Calculated properties

With r²SCAN, we obtain for a Zn atom (bonded to 4 O; 3.40 Å from the defect) at an O vacancy (charge 0; the missing O was bonded to 2 Ga and 1 Zn; nearest metals Zn at 1.4 Å, Ga at 1.7 Å, Ga at 3.0 Å, Ga at 3.1 Å and Ga at 3.4 Å) in amorphous ternary oxide containing gallium and zinc in a mole ratio of 1 to 1 (remark: not checked against measurements; a learned potential made the glass; with the core hole its sign may differ) a Zn 1s binding energy shift in the initial-state approximation, relative to the Zn mean in the pristine film of -0.36 eV and a Zn 1s binding energy shift in the initial-state approximation, relative to the same atom without the defect of 0.26 eV.

Calculations on a Zn atom (bonded to 4 O; 3.60 Å from the defect) at interstitial H (charge -1; as a hydroxyl; nearest metals Zn at 2.3 Å, Zn at 2.5 Å, Ga at 2.6 Å, Ga at 2.6 Å and Zn at 2.7 Å) in amorphous In-Ga-Zn oxide (In:Ga:Zn = 1:3:6) with r²SCAN (remark: not checked against measurements; a learned potential made the glass; it may ionize in a larger cell; metals trap two of the electrons, and in HSE06 such forms are almost never as stable as charge +1; without the cell's charged background, about 0.2 eV higher per unit of positive charge; with the core hole its sign may differ) yield a Zn 1s binding energy shift in the initial-state approximation, relative to the Zn mean in the pristine film of 0.21 eV and a Zn 1s binding energy shift in the initial-state approximation, relative to the same atom without the defect of -0.23 eV.

With r²SCAN, we obtain for a Zn atom (bonded to 4 O; 3.40 Å from the defect) at interstitial H (charge -1; as H on metal; nearest metals Ga at 1.6 Å, Zn at 1.7 Å, Zn at 2.8 Å, Ga at 3.1 Å and Zn at 3.4 Å) in amorphous ternary oxide containing gallium and zinc in a mole ratio of 1 to 2 (remark: not checked against measurements; a learned potential made the glass; usually not the lowest form at this charge; includes a lasting rearrangement of the glass; without the cell's charged background, about 0.2 eV higher per unit of positive charge; with the core hole its sign may differ) a Zn 1s binding energy shift in the initial-state approximation, relative to the Zn mean in the pristine film of -0.23 eV and a Zn 1s binding energy shift in the initial-state approximation, relative to the same atom without the defect of -0.05 eV.

With r²SCAN, we obtain for a Zn atom (bonded to 4 O; 3.28 Å from the defect) at an O vacancy with one H 3.9 Å away (charge -1; as H on metal; the missing O was bonded to 1 In and 3 Zn; the metals nearest to the vacant site are In at 1.7 Å, Zn at 1.8 Å, In at 2.4 Å, In at 2.5 Å and Zn at 3.2 Å) in amorphous ternary oxide containing indium and zinc in a mole ratio of 1 to 2 (remark: not checked against measurements; a learned potential made the glass; it may ionize in a larger cell; metals trap two of the electrons, and in HSE06 such forms are almost never as stable as charge +1; includes a lasting rearrangement of the glass; without the cell's charged background, about 0.2 eV higher per unit of positive charge; with the core hole its sign may differ) a Zn 1s binding energy shift in the initial-state approximation, relative to the Zn mean in the pristine film of 0.02 eV and a Zn 1s binding energy shift in the initial-state approximation, relative to the same atom without the defect of 0.12 eV.

Calculations on a Zn atom (bonded to 4 O; 3.46 Å from the defect) at interstitial H (charge +1; as a hydroxyl; nearest metals Zn at 2.2 Å, Zn at 2.4 Å, Zn at 2.4 Å, Zn at 2.5 Å and Zn at 3.2 Å) in amorphous InGaZnO_x (In/Ga/Zn molar ratio 2/1/3) with r²SCAN (remark: not checked against measurements; a learned potential made the glass; includes a lasting rearrangement of the glass; without the cell's charged background, about 0.2 eV higher per unit of positive charge; with the core hole its sign may differ) yield a Zn 1s binding energy shift in the initial-state approximation, relative to the Zn mean in the pristine film of 0.14 eV and a Zn 1s binding energy shift in the initial-state approximation, relative to the same atom without the defect of -0.01 eV.

Calculations on a Zn atom (bonded to 4 O; 3.73 Å from the defect) at interstitial H (charge -1; as H on metal; nearest metals Zn at 1.6 Å, Zn at 1.8 Å, Zn at 2.2 Å, Zn at 3.3 Å and Zn at 3.3 Å) in amorphous In-Zn oxide (In:Zn = 1:5) with r²SCAN (remark: not checked against measurements; a learned potential made the glass; usually not the lowest form at this charge; includes a lasting rearrangement of the glass; without the cell's charged background, about 0.2 eV higher per unit of positive charge; with the core hole its sign may differ) yield a Zn 1s binding energy shift in the initial-state approximation, relative to the Zn mean in the pristine film of 0.56 eV and a Zn 1s binding energy shift in the initial-state approximation, relative to the same atom without the defect of 0.05 eV.

Calculations on a Zn atom (bonded to 4 O; 2.97 Å from the defect) at an O vacancy with one H 2.2 Å away (charge -1; as H on metal; the missing O was bonded to 1 Ga and 2 Zn; the metals nearest to the vacant site are Zn at 1.6 Å, Ga at 1.7 Å, Zn at 1.7 Å, Zn at 2.7 Å and Zn at 3.3 Å) in a-InGaZnO<sub>4</sub> with r²SCAN (remark: not checked against measurements; a learned potential made the glass; it may ionize in a larger cell; metals trap two of the electrons, and in HSE06 such forms are almost never as stable as charge +1; without the cell's charged background, about 0.2 eV higher per unit of positive charge; with the core hole its sign may differ) yield a Zn 1s binding energy shift in the initial-state approximation, relative to the Zn mean in the pristine film of -0.26 eV and a Zn 1s binding energy shift in the initial-state approximation, relative to the same atom without the defect of -0.27 eV.

Calculations on a Zn atom (bonded to 3 O; to 4 O without the defect; 3.85 Å from the defect) at an O vacancy (charge +2; the missing O was bonded to 2 In and 2 Zn; nearest metals Zn at 2.3 Å, In at 2.4 Å, In at 2.4 Å, Zn at 2.7 Å and In at 3.8 Å) in amorphous ternary oxide containing indium and zinc in a mole ratio of 5 to 1 with r²SCAN (remark: not checked against measurements; a learned potential made the glass; without the cell's charged background, about 0.2 eV higher per unit of positive charge; with the core hole its sign may differ) yield a Zn 1s binding energy shift in the initial-state approximation, relative to the Zn mean in the pristine film of 0.72 eV and a Zn 1s binding energy shift in the initial-state approximation, relative to the same atom without the defect of 0.70 eV.

Calculations on a Zn atom (bonded to 3 O and 1 H; to 4 O without the defect; 1.77 Å from the defect) at an O vacancy holding one H (charge -1; as H on metal; the missing O was bonded to 1 In and 2 Zn; nearest metals Zn at 1.7 Å, In at 1.9 Å, Zn at 2.0 Å, Zn at 3.1 Å and Zn at 3.4 Å) in amorphous ternary oxide containing indium and zinc in a mole ratio of 1 to 1 with r²SCAN (remark: not checked against measurements; a learned potential made the glass; it may ionize in a larger cell; metals trap two of the electrons, and in HSE06 such forms are almost never as stable as charge +1; without the cell's charged background, about 0.2 eV higher per unit of positive charge; with the core hole its sign may differ) yield a Zn 1s binding energy shift in the initial-state approximation, relative to the Zn mean in the pristine film of 0.26 eV and a Zn 1s binding energy shift in the initial-state approximation, relative to the same atom without the defect of 0.13 eV.

Calculations on a Zn atom (neighbours O at 1.82, 1.88 and 1.94 Å; nearest metal Ga at 2.72 Å; 3.38 Å from the defect) at an O vacancy (charge +2; the missing O was bonded to 1 In, 1 Ga and 2 Zn; nearest metals Ga at 2.5 Å, In at 2.6 Å, Zn at 2.6 Å, Zn at 3.4 Å and Ga at 3.5 Å) in amorphous In-Ga-Zn oxide (In:Ga:Zn = 1:2:1) with r²SCAN (remark: not checked against measurements; a learned potential made the glass; without the cell's charged background, about 0.2 eV higher per unit of positive charge; with the core hole its sign may differ) yield a Zn 1s binding energy shift in the initial-state approximation, relative to the Zn mean in the pristine film of 1.24 eV and a Zn 1s binding energy shift in the initial-state approximation, relative to the same atom without the defect of 1.21 eV.

Calculations on a Zn atom (bonded to 4 O; 3.70 Å from the defect) at interstitial H (charge -1; as a hydroxyl; nearest metals Zn at 2.4 Å, Zn at 2.5 Å, Zn at 2.5 Å, Zn at 2.6 Å and Ga at 2.8 Å) in amorphous Ga-Zn oxide (Ga:Zn = 1:5) with r²SCAN (remark: not checked against measurements; a learned potential made the glass; metals trap two of the electrons, and in HSE06 such forms are almost never as stable as charge +1; includes a lasting rearrangement of the glass; without the cell's charged background, about 0.2 eV higher per unit of positive charge; with the core hole its sign may differ) yield a Zn 1s binding energy shift in the initial-state approximation, relative to the Zn mean in the pristine film of -0.03 eV and a Zn 1s binding energy shift in the initial-state approximation, relative to the same atom without the defect of -0.18 eV.

With r²SCAN, we obtain for a Zn atom (bonded to 4 O; 2.44 Å from the defect) at interstitial H (charge -1; as a hydroxyl; nearest metals Zn at 2.3 Å, Zn at 2.4 Å, Zn at 2.7 Å, In at 2.7 Å and In at 3.0 Å) in amorphous In-Zn oxide (In:Zn = 2:1) (remark: not checked against measurements; a learned potential made the glass; it may ionize in a larger cell; metals trap two of the electrons, and in HSE06 such forms are almost never as stable as charge +1; without the cell's charged background, about 0.2 eV higher per unit of positive charge; with the core hole its sign may differ) a Zn 1s binding energy shift in the initial-state approximation, relative to the Zn mean in the pristine film of 0.28 eV and a Zn 1s binding energy shift in the initial-state approximation, relative to the same atom without the defect of 0.14 eV.

Calculations on a Zn atom (bonded to 4 O; 3.43 Å from the defect) at an O vacancy with one H 2.1 Å away (charge -1; as H on metal; the missing O was bonded to 2 Ga and 1 Zn; the metals nearest to the vacant site are Ga at 1.4 Å, Ga at 1.4 Å, Zn at 2.1 Å, In at 3.1 Å and Zn at 3.1 Å) in amorphous InGaZnO_x (In/Ga/Zn molar ratio 1/1/2) with r²SCAN (remark: not checked against measurements; a learned potential made the glass; metals trap two of the electrons, and in HSE06 such forms are almost never as stable as charge +1; without the cell's charged background, about 0.2 eV higher per unit of positive charge; with the core hole its sign may differ) yield a Zn 1s binding energy shift in the initial-state approximation, relative to the Zn mean in the pristine film of -0.18 eV and a Zn 1s binding energy shift in the initial-state approximation, relative to the same atom without the defect of -0.17 eV.

Calculations on a Zn atom (bonded to 4 O; 2.46 Å from the defect) at an O vacancy (charge +2; the missing O was bonded to 2 Ga and 1 Zn; nearest metals Ga at 2.2 Å, Zn at 2.5 Å, Ga at 2.9 Å, Ga at 3.0 Å and Ga at 3.2 Å) in amorphous InGaZnO_x (In/Ga/Zn molar ratio 1/4/1) with r²SCAN (remark: not checked against measurements; a learned potential made the glass; includes a lasting rearrangement of the glass; without the cell's charged background, about 0.2 eV higher per unit of positive charge; with the core hole its sign may differ) yield a Zn 1s binding energy shift in the initial-state approximation, relative to the Zn mean in the pristine film of 0.13 eV and a Zn 1s binding energy shift in the initial-state approximation, relative to the same atom without the defect of -0.11 eV.

Calculations on a Zn atom (bonded to 4 O; to 6 O without the defect; 2.75 Å from the defect) at an O vacancy holding one H (charge +1; as H on metal; the missing O was bonded to 3 Ga and 1 Zn; nearest metals Ga at 1.7 Å, Ga at 2.1 Å, Ga at 2.3 Å, Zn at 2.8 Å and Ga at 3.5 Å) in amorphous ternary oxide containing gallium and zinc in a mole ratio of 5 to 1 with r²SCAN (remark: not checked against measurements; a learned potential made the glass; without the cell's charged background, about 0.2 eV higher per unit of positive charge; with the core hole its sign may differ) yield a Zn 1s binding energy shift in the initial-state approximation, relative to the Zn mean in the pristine film of 0.35 eV and a Zn 1s binding energy shift in the initial-state approximation, relative to the same atom without the defect of 0.35 eV.

Calculations on a Zn atom (with a share of the trapped electrons; neighbours O at 1.98, 2.06 and 2.22 Å; nearest metal Ga at 2.49 Å; 3.62 Å from the defect) at an O vacancy holding one H (charge -1; as H on metal; the missing O was bonded to 2 Ga and 1 Zn; nearest metals Ga at 1.7 Å, Zn at 2.0 Å, Ga at 2.5 Å, Zn at 3.0 Å and Ga at 3.1 Å) in amorphous ternary oxide containing gallium and zinc in a mole ratio of 2 to 1 with r²SCAN (remark: not checked against measurements; a learned potential made the glass; metals trap two of the electrons; without the cell's charged background, about 0.2 eV higher per unit of positive charge; with the core hole its sign may differ) yield a Zn 1s binding energy shift in the initial-state approximation, relative to the Zn mean in the pristine film of 0.57 eV and a Zn 1s binding energy shift in the initial-state approximation, relative to the same atom without the defect of 0.32 eV.